BiInMg2 (100) surface (Pmmn), 13.3 Å thick layer by DFT (PBEsol) (remark: doubtful: the cells may differ in a second way, such as a distortion that only some of them made, so their differences needn't come from the stated change) => specific surface energy 0.41 J m⁻²
Ca2Cu3Ga (10-10) surface (P63/mmc), 4.6 Å thick layer by hybrid DFT (HSE06) (remark: doubtful: it includes the strain energy of another functional's geometry) => specific surface energy 0.71 J m⁻²
YNbSi (P4/nmm), (100) surface, 5.9 Å film by DFT-LDA (remark: doubtful: it includes the strain energy of another functional's geometry) => specific surface energy 2.16 J m⁻²
BiInSn (100) surface (I4mm), 7.2 Å thick layer by DFT (r2SCAN) => specific surface energy 0.21 J m⁻²
AgCo3Ni2 (11-20) surface (P-6m2), 6.4 Å thick layer by HISS (remark: doubtful: it includes the strain energy of another functional's geometry) => specific surface energy 0.93 J m⁻²
In3ScZr3 (0001) surface (P63/m), 4.9 Å thick layer by PET-MAD-S 1.6 (machine-learned potential) => specific surface energy 1.18 J m⁻²
Rb2VF2Cl4 (C2/m), (110) surface, 11.2 Å film by DFT (r2SCAN) => specific surface energy 0.09 J m⁻²
CoNb8 (100) surface (I4/mmm), 14.4 Å thick layer by hybrid DFT (HSE06) (remark: doubtful: it includes the strain energy of another functional's geometry) => specific surface energy 2.02 J m⁻²
BaF6Os (11-20) surface (R-3), 11.2 Å thick layer by r²SCAN+D3(BJ)-ATM (remark: doubtful: it includes the strain energy of another functional's geometry) => specific surface energy 0.33 J m⁻²
CuSc2Y (110) surface (Cmcm), 12.7 Å thick layer by DFT (r2SCAN) => specific surface energy 1.44 J m⁻²
CuSn4 (P4/nbm), (101) surface, 4.3 Å film by N12 (remark: doubtful: it includes the strain energy of another functional's geometry) => specific surface energy 0.47 J m⁻²
vacancy-ordered double perovskite rubidium hafnium chloride (111) surface (Fm-3m), 17.5 Å thick layer by DFT (PBEsol) => specific surface energy 0.06 J m⁻²
PdV (001) surface (P4/nmm), 11.9 Å thick layer by r²SCAN+D3(BJ)+SOC => specific surface energy 2.27 J m⁻²
AsMgPd2 (001) surface (Pnma), 14.0 Å thick layer by HSEsol (remark: doubtful: it includes the strain energy of another functional's geometry) => specific surface energy 1.16 J m⁻²
Na2UO4 (Pbam), (100) surface, 5.7 Å film by r²SCAN+D3(BJ) => specific surface energy 0.75 J m⁻²
ordered In0.6Al0.4P (010) surface (C2/m), 5.6 Å thick layer by DFT (PBEsol) => specific surface energy 0.76 J m⁻²
Al3Ru (001) surface (P42/mnm), 9.8 Å thick layer by HSEsol (remark: doubtful: it includes the strain energy of another functional's geometry) => specific surface energy 2.35 J m⁻²
CuS2Se3Y6 (010) surface (C2/m), 17.8 Å thick layer by DFT (PBEsol) => specific surface energy 1.11 J m⁻²
MnTiVS4 (Cm), (010) surface, 4.9 Å film by PET-OMat-S (machine-learned potential) => specific surface energy 0.58 J m⁻²
CSi5Sn2 (010) surface (Cm), 5.8 Å thick layer by hybrid DFT (HSE06) (remark: doubtful: it includes the strain energy of another functional's geometry) => specific surface energy 1.19 J m⁻²
zinc selenide (11-20) surface (R3m), 6.0 Å thick layer by hybrid DFT (HSE06) => specific surface energy 0.36 J m⁻²; vs measured: ZnSe (F-43m): surface energy 0.6 J/m² ((110) face, fracture energy, fracture experiments)
S2Sb5Se5 (100) surface (C2/m), 6.6 Å thick layer by hybrid DFT (HSE06) (remark: doubtful: it includes the strain energy of another functional's geometry) => specific surface energy 0.24 J m⁻²
AuCuZr (100) surface (I4mm), 6.8 Å thick layer by MACE-MPA-0 (machine-learned potential) => specific surface energy 1.61 J m⁻²
TiAu3Zn2 (P4/mmm), (110) surface, 10.8 Å film by r²SCAN+D3(BJ)-ATM => specific surface energy 1.36 J m⁻²
Co3Cu4 (11-20) surface (R3m), 3.7 Å thick layer by DFT (r2SCAN) => specific surface energy 2.13 J m⁻²
CGe6Si (010) surface (Cm), 9.4 Å thick layer by HISS (remark: doubtful: it includes the strain energy of another functional's geometry) => specific surface energy 0.91 J m⁻²
Pt7Sn3 (100) surface (C2/m), 15.2 Å thick layer by DFT (PBEsol) => specific surface energy 1.07 J m⁻²
C4Ta2WZr (11-20) surface (R3m), 7.9 Å thick layer by DFT (PBEsol) => specific surface energy 3.35 J m⁻²
Mo2RuV3 (110) surface (P4/mmm), 8.5 Å thick layer by MACE-MPA-0 (machine-learned potential) => specific surface energy 2.62 J m⁻²
VCoGe (Pnma), (100) surface, 14.9 Å film by BEEF-vdW (remark: doubtful: it includes the strain energy of another functional's geometry) => specific surface energy 2.26 J m⁻²
MoPt4 (100) surface (I4/m), 9.3 Å thick layer by DFT (PBEsol) => specific surface energy 2.87 J m⁻²
ZrTiN2 (I41/amd), (001) surface, 6.6 Å film by PET-OMAD-S (machine-learned potential) => specific surface energy 1.38 J m⁻²